First-principles data

r2SCAN meta-GGA run on orthorhombic VSbO₄ (vanadium antimonate) (Pnna) finished: electron density of states mass = 6.1 m_e, effective density of conduction states at 300 K = 3.7e+20 per cm³, distance to the next conduction band = 0.00 eV, hole mass = 1.9 m_e, hole density of states mass = 3.2 m_e, effective density of valence states at 300 K = 1.4e+20 per cm³
r2SCAN meta-GGA run on tetragonal Cs4 O5 Rh1 (I4) finished: mean Bader basin volume (Cs) = 34.0 Å³, mean Bader basin volume (Rh) = 12.6 Å³, mean Bader basin volume (O) = 16.2 Å³
r2SCAN+rVV10 run on tetragonal Ag1 In1 Te4 Zn2 (I4̄2m) finished: mean Bader basin volume (Ag) = 25.0 Å³, mean Bader basin volume (Zn) = 17.2 Å³, mean Bader basin volume (In) = 24.2 Å³, mean Bader basin volume (Te) = 40.4 Å³
r2SCAN meta-GGA run on monoclinic B5 H2 In1 O10 (C2) finished: electrons per atom (filled shells, B 2p) = 1.1, band centre from the valence band top (filled shells, B 2p) = -5.72 eV, electrons per atom (filled shells, O 2p) = 4.9, band centre from the valence band top (filled shells, O 2p) = -3.43 eV